HSE06 run on Si3N4 on the polar faces of GaN, N atom (bonded to 3 Ga at 1.91 to 1.94 Å; 0.0 Å from the defect's centre; 1.0 Å into the GaN from the interface at the N face (000-1) of GaN) at an N dangling bond (backed by three Ga) (charge 0; spin moment 1 μB; 1.0 Å into the GaN from the interface at the N face (000-1) of GaN) in a stack (remark: one small model of the interface) finished: net charge on N from ground-state IAO population analysis = -0.59 e
HSE06 run on Si3N4 on polar-face Al0.25Ga0.75N, N atom (bonded to 2 Si at 1.72 to 1.77 Å and 1 Ga at 1.91 Å; 2.9 Å from the defect's centre; 1.1 Å into the amorphous Si3N4 from the interface at the metal face (0001) of Al0.25Ga0.75N) at an N dangling bond (backed by two Si and one Al) with Se in place of the N (charge +1; spin moment 1 μB; 1.4 Å into the amorphous Si3N4 from the interface at the metal face (0001) of Al0.25Ga0.75N) in a stack (remark: one small model of the interface; its carriers may lie in a trap of the stack's own) finished: net charge on N from ground-state IAO population analysis = -0.86 e
HSE06 run on Al2O3 on (0001) Al0.25Ga0.75N, N atom (bonded to 1 H at 1.01 Å, 1 Al at 1.90 Å and 2 Ga at 1.97 Å; bonded to the added H; 6.4 Å into the Al0.25Ga0.75N from the interface at the N face (000-1) of Al0.25Ga0.75N) at interstitial H (charge +1; 5.4 Å into the Al0.25Ga0.75N from the interface at the N face (000-1) of Al0.25Ga0.75N) in a stack (remark: one small model of the interface; the glass has partly ordered) finished: net charge on N from ground-state IAO population analysis = -0.84 e
HSE06 run on a-SiO2/a-InGaZnO4 stack (model 2), added N atom (bonded to 2 Ga at 1.91 to 1.95 Å, 1 Zn at 1.95 Å and 1 In at 2.17 Å; 2.2 Å into the amorphous InGaZnO4 from the interface) at an O vacancy with added N (charge -1; 2.2 Å into the amorphous InGaZnO4 from the interface) in a stack (remark: one small model of the interface; includes a wider rearrangement of the stack) finished: net charge on N from ground-state IAO population analysis = -1.12 e